Calculated properties

The neutral C_i defect in Mg2NiIn8 in P4/mmm, no. 123 (33-atom cell) was studied in r²SCAN+rVV10, where its density of electronic states g(E) within roughly 0.4 eV on either side of the Fermi level equals 0.391 states/eV per atom.
Within WC, the (10-10) surface of Mg7In2 in P-31m, no. 162 (9.5 Å film) is found to have a workfunction of 3.27 eV.
A (100) slab of FePd2Cu (about 8 Å thick ({110} on the underlying tetragonal axes), with Zn for the outermost Cu) was studied in HSE06, where its theoretical band gap equals 0.00 eV.
A neutral Si vacancy in YbRu2Si2 in I4/mmm (25-atom cell, from the pure elements) was studied in PBEsol, where its E_f equals 4.49 eV.
Within r2SCAN, a neutral B vacancy in PuB2C in R-3m (24-atom cell) is found to have a density of electronic states g(E) within roughly 0.4 eV on either side of the Fermi level of 0.638 states/eV per atom, a degree of spin polarisation around EF of 64.58 %, a net spin magnetisation per cell of 28.49 μ_B and a maximum local spin moment of 4.280 μ_B.
Within HSE06, tetragonal scheelite BiVO4 is found to have a ΔEf of -1.95 eV atom⁻¹.
The (010) surface of ScHf2Zr3N6 in C2/m (14.4 Å film) was studied in HISS, where its density of electronic states g(E) within roughly 0.2 eV on either side of the Fermi level equals 0.308 states/eV per atom.
The (001) surface of LaRhIn2 in Cmcm, no. 63 (11.9 Å film) was studied in optB88-vdW (remark: doubtful: it includes the strain energy of another functional's geometry), where its surface formation energy equals 1.15 J m-2.
Within r2SCAN, the neutral Va_Al defect (site 1 of 5) in InAl7N8 in Cm, no. 8 (32-atom cell) is found to have a net spin magnetisation per cell of 3 μ_B and a maximum local spin moment of 0.602 μ_B.
The neutral Va_Sn defect in Ca3Sn in P6_3/mmc, no. 194 (24-atom cell, Sn-rich) was studied in r2SCAN, where its E_f equals 4.21 eV.
The (100) surface of LaCoO3 in Pnma, no. 62 (5.3 Å film) was studied in HSE06, where its E_vac − E_CBM equals 3.52 eV.
The (110) surface of MgCoAs in Pnma, no. 62 (5.0 Å film) was studied in PBEsol+DMFT, where its max. long-lived d moment (PM state) equals 0.847 μ_B, its largest instantaneous d-shell magnetic moment equals 1.536 μ_B and its ratio of the quasiparticle effective mass to the band mass equals 2.276.
As substituting for O in a sheet of GeO (12.5% As) was studied in r²SCAN+SOC, where its theoretical widest gap in the density of states around EF equals 1.787 eV and its theoretical E_LUMO − E_HOMO equals 0.000 eV.
A neutral Hf vacancy (site 1 of 2) in Hf2TaNb3N6 in P3m1 (48-atom cell) was studied in r2SCAN, where its density of electronic states g(E) within roughly 0.4 eV on either side of the Fermi level equals 0.261 states/eV per atom.
Within MS-PBEl, the (100) surface of IrIn in C2/m, no. 12 (12.0 Å film) (remark: doubtful: the cells may differ in a second way, such as a distortion that only some of them made, so their differences needn't come from the stated change) is found to have a density of electronic states g(E) within roughly 0.2 eV on either side of the Fermi level of 0.628 states/eV per atom.
The In_Cd defect (site 2 of 5) in Cd7ZnS8 in Amm2, no. 38 (1 in 14) was studied in SOGGA (remark: doubtful: it includes the strain energy of another functional's geometry), where its substitution energy E_sub equals 0.79 eV.